Simulation summary

At the PBEsol level, YbAu3B2 [P6/mmm] (remark: 4f levels left out) shows a calculated band gap of 0.0 eV.
According to r2SCAN, Fe2LaSrO5 [P4/mmm, no. 123] has a calculated band gap of 0.0 eV.
At the WC level, La5As4Sb [I4/mmm, no. 139] ((001) biaxial strain, ε = -0.75%) shows a calculated band gap of 0.0 eV.
At the HSE06+D3 level, C5H4O3 [P21/c] (at 6 GPa) shows a calculated band gap of 4.3 eV.
According to PBEsol, Al4SiS4 [Cc, no. 9] has a calculated band gap of 0.0 eV.
According to HSE06, BaSiF6 [Fm-3m, no. 225] has a calculated band gap of 9.0 eV.
At the r2SCAN-L level, Mo3TaSe6Te2 [Cm, no. 8] ([100] axis strained uniaxially by +2%) shows a calculated band gap of 0.0 eV.
At the r2SCAN+SOC level, Sb3S4 [P6_3/m, no. 176] shows a calculated band gap of 0.0 eV.